DFT results

With HSE06, we obtain for a F–Nb defect pair (F_i–Nb_Hf) in monoclinic HfO2 (P21/c) (charge +1, spin 1/2, about C1 symmetry, nucleus: Hf with 7 O at 2.04 to 2.24 Å, 4.23 Å from the atom with the most spin) a Voronoi spin population of the atom of 0.005 electrons, a p-projected spin magnetization within the atom's PAW sphere of 0.001 electrons and an atomic d spin population ρ_d (PAW sphere) of 0.004 electrons.
With HSE06, we obtain for Mn replacing Si (MnSi) in 3C-SiC (F-43m) (3C polytype, charge +1, spin 1, about Td symmetry, nucleus: Si with 4 C at 1.88 to 1.91 Å, 3.1 Å from the atom with the most spin, mean of 12 alike) (remark: may be spin-contaminated) a Voronoi spin population of the atom of 0.009 electrons, a PAW-sphere s spin population of the atom of 0.003 electrons, a p-projected spin magnetization within the atom's PAW sphere of 0.006 electrons and an atomic d spin population ρ_d (PAW sphere) of -0.002 electrons.